At the r²SCAN ΔSCF on r²SCAN+rVV10 geometries level, a surface Hf atom (bonded to 5 O, and to F of the adsorbate; 1.7 Å below the adsorbate-free surface's top heavy atom) beside reacted HF (split into F (on Hf) and H (on O)) on bare amorphous HfO2 (coverage 0.84 per nm²) (remark: its lab check passed, but had no case like this; one small patch, and a learned potential made the glass; other products may be lower; less sure for a transition metal in a compound) shows a Hf 4f7/2 core-level shift with respect to the substrate line of 0.32 eV, an initial-state Hf 4f7/2 chemical shift referenced to the substrate signal of 0.05 eV and a final-state term of ΔE$_{B}$(Hf 4f7/2) relative to the substrate peak of 0.27 eV.